First-principles data

formula & case & functional & remark & result \\
\hline
oxidative addition reaction Ru(CH₂CHCHCH₂)(CO)₂ + CH₄ → RuH(CH₂CHCHCH₂)(CH₃)(CO)₂ in the gas phase & - & ωB97X-D3(BJ) & a species has a lower, rearranged form; the path may end in a higher isomer of the product & reaction entropy change ΔS at 298 K and a pressure of 1 bar -149.0 J/(mol K); zero-point energy correction to the reaction enthalpy 1.7 kJ mol⁻¹ \\
protonolysis channel of the gas-phase NbBr₅ + (CH₃)₃CNH₂ reaction leading to Nb((CH₃)₃CNH)Br₄ + HBr & - & ωB97X-D3(BJ) & - & reaction entropy change ΔS at 298 K and a pressure of 1 bar -15.9 J/(mol K); zero-point energy correction to the reaction enthalpy -13.5 kJ mol⁻¹ \\
vapor-phase conversion of Ga(C₂H₅)F₂ and Zn(C₂H₅)₂ into Ga(C₂H₅)₂F and Zn(C₂H₅)F by exchange of ligands & - & ωB97X-D3(BJ) & - & reaction entropy change ΔS at 298 K and a pressure of 1 bar -10.4 J/(mol K); zero-point energy correction to the reaction enthalpy 0.8 kJ mol⁻¹ \\
the gas-phase protolysis Pt(MeCp)(CH3)3 + N2H4 → Pt(NH2NH)(MeCp)(CH3)2 + CH4 & - & ωB97X-D3(BJ) & - & reaction entropy change ΔS at 298 K and a pressure of 1 bar -38.1 J/(mol K) \\
gas-phase ligand exchange Hf(N(CH3)2)3Cp + AlH3 → HfH(N(CH3)2)2Cp + AlH2(N(CH3)2) & - & ωB97X-D3(BJ) & - & reaction entropy change ΔS at 298 K and a pressure of 1 bar 15.9 J/(mol K); zero-point energy correction to the reaction enthalpy 6.9 kJ mol⁻¹ \\
oxidative addition reaction RuCl₄ + N₂H₄ → Ru(NH₂)₂Cl₄ in the gas phase & - & ωB97X-D3(BJ) & a ground state's spin is unsure; spin-contaminated; a species has a lower, rearranged form; the path may end in a higher isomer of the product & reaction entropy change ΔS at 298 K and a pressure of 1 bar -148.9 J/(mol K); zero-point energy correction to the reaction enthalpy -5.1 kJ mol⁻¹ \\
gas-phase reaction MoOF4 + SiCl(OSiH3)3 → MoOClF3 + SiF(OSiH3)3 & second reactant: a molecular model of a chloride; surface modeled: silica & ωB97X-D3(BJ) & - & reaction entropy change ΔS at 298 K and a pressure of 1 bar 2.3 J/(mol K) \\
vapor-phase conversion of HfH(CH₃O)₃ and AlH₃ into HfH₂(CH₃O)₂ and AlH₂(CH₃O) by exchange of ligands & - & ωB97X-D3(BJ) & - & reaction entropy change ΔS at 298 K and a pressure of 1 bar 32.7 J/(mol K); zero-point energy correction to the reaction enthalpy 3.4 kJ mol⁻¹ \\
oxidative addition reaction PtCl₂(CO) + PH₃ → PtH(PH₂)Cl₂(CO) in the gas phase & - & ωB97X-D3(BJ) & a species has a lower, rearranged form; the bond is only partly broken in the product & reaction entropy change ΔS at 298 K and a pressure of 1 bar -149.4 J/(mol K); zero-point energy correction to the reaction enthalpy 8.5 kJ mol⁻¹ \\
protonolysis reaction SiF₄(g) + CH₃SH(g) → SiF₃SCH₃(g) + HF(g) & - & ωB97X-D3(BJ) & - & reaction entropy change ΔS at 298 K and a pressure of 1 bar -0.6 J/(mol K); zero-point energy correction to the reaction enthalpy -0.8 kJ mol⁻¹ \\
gas-phase reaction between Si(CH₃)₄ and atomic Cl yielding Si(CH₂)(CH₃)₃ and HCl by abstraction & - & ωB97X-D3(BJ) & - & reaction entropy change ΔS at 298 K and a pressure of 1 bar 54.5 J/(mol K); zero-point energy correction to the reaction enthalpy -18.4 kJ mol⁻¹ \\
gas-phase reaction WCl5 + Si(CH3)(OSiH3)3 → W(CH3)Cl4 + SiCl(OSiH3)3 & second reactant: a molecular model of a methyl; surface modeled: a low-k organosilicate & ωB97X-D3(BJ) & - & reaction entropy change ΔS at 298 K and a pressure of 1 bar 24.3 J/(mol K) \\
vapor-phase conversion of Hf(CH₃O)₄ and AlCl₃ into Hf(CH₃O)₃Cl and Al(CH₃O)Cl₂ by exchange of ligands & - & ωB97X-D3(BJ) & - & reaction entropy change ΔS at 298 K and a pressure of 1 bar 15.5 J/(mol K); zero-point energy correction to the reaction enthalpy 3.2 kJ mol⁻¹ \\
oxidative addition reaction IrCl(CO)₃ + SiH₂Cl₂ → Ir(SiH₂Cl)Cl₂(CO)₃ in the gas phase & - & ωB97X-D3(BJ) & - & reaction entropy change ΔS at 298 K and a pressure of 1 bar -168.0 J/(mol K); zero-point energy correction to the reaction enthalpy 2.8 kJ mol⁻¹ \\
the gas-phase protolysis Cu(dmap)2 + H2O2 → Cu(dmap)(OOH) + Hdmap & Hdmap: 1-dimethylamino-2-propanol, dmap: 1-dimethylamino-2-propoxide & ωB97X-D3(BJ) & - & reaction entropy change ΔS at 298 K and a pressure of 1 bar 48.8 J/(mol K); zero-point energy correction to the reaction enthalpy -0.1 kJ mol⁻¹ \\
gas-phase protolysis SiH(N(CH3)2)3 + HCOOH → Si(N(CH3)2)3(OCHO) + H2 & - & ωB97X-D3(BJ) & - & reaction entropy change ΔS at 298 K and a pressure of 1 bar -49.4 J/(mol K); zero-point energy correction to the reaction enthalpy -17.8 kJ mol⁻¹ \\
protonolysis reaction Si(OCH₃)(OH)₃(g) + H₂O(g) → Si(OH)₄(g) + CH₃OH(g) & - & ωB97X-D3(BJ) & - & reaction entropy change ΔS at 298 K and a pressure of 1 bar 1.1 J/(mol K); zero-point energy correction to the reaction enthalpy 3.9 kJ mol⁻¹ \\
gas-phase protolysis MgCp2 + HCOOH → Mg(HCOO)Cp + CpH & - & ωB97X-D3(BJ) & - & reaction entropy change ΔS at 298 K and a pressure of 1 bar 28.2 J/(mol K); zero-point energy correction to the reaction enthalpy -1.8 kJ mol⁻¹ \\
protonolysis channel of the gas-phase VCl₄ + HN(CH₃)₂ reaction leading to V(N(CH₃)₂)Cl₃ + HCl & - & ωB97X-D3(BJ) & - & reaction entropy change ΔS at 298 K and a pressure of 1 bar -3.2 J/(mol K); zero-point energy correction to the reaction enthalpy -12.8 kJ mol⁻¹ \\
protonolysis reaction Hf(CH₃O)₂(NH₂)₂(g) + NH₃(g) → Hf(CH₃O)(NH₂)₃(g) + CH₃OH(g) & - & ωB97X-D3(BJ) & - & reaction entropy change ΔS at 298 K and a pressure of 1 bar 7.0 J/(mol K); zero-point energy correction to the reaction enthalpy 0.6 kJ mol⁻¹ \\
oxidative addition reaction IrCl₃ + CH₃CH₂I → Ir(C₂H₅)Cl₃I in the gas phase & - & ωB97X-D3(BJ) & the path may end in a higher isomer of the product & reaction entropy change ΔS at 298 K and a pressure of 1 bar -196.2 J/(mol K); zero-point energy correction to the reaction enthalpy 2.4 kJ mol⁻¹ \\
the gas-phase reaction HfCp2Cl2 + SiH(OSiH3)3 → HfHCpCl2 + Si(OSiH3)3(cyclo[CHCHCHCHCH]) & second reactant: a molecular model of a hydride; surface modeled: silica & ωB97X-D3(BJ) & - & reaction entropy change ΔS at 298 K and a pressure of 1 bar 20.5 J/(mol K); zero-point energy correction to the reaction enthalpy -9.1 kJ mol⁻¹ \\
vapor-phase conversion of WHCl₅ and SiH₄ into WH₂Cl₄ and SiH₃Cl by exchange of ligands & - & ωB97X-D3(BJ) & - & reaction entropy change ΔS at 298 K and a pressure of 1 bar 14.7 J/(mol K); zero-point energy correction to the reaction enthalpy 3.4 kJ mol⁻¹ \\
protonolysis reaction RuH₂Cl₂(g) + H₂(g) → RuH₃Cl(g) + HCl(g) & - & ωB97X-D3(BJ) & a species has a lower, rearranged form; a species is a high-lying singlet, not what would really form & reaction entropy change ΔS at 298 K and a pressure of 1 bar 18.8 J/(mol K); zero-point energy correction to the reaction enthalpy 7.9 kJ mol⁻¹ \\